interstitially incorporated Ir in amorphous La$_2$Si$_2$O$_7$, charge +3, mean over cells' lowest sites by r2SCAN (remark: this method missed its lab check; a learned potential made the glass) => distance from Ir to its nearest atom 1.94 Å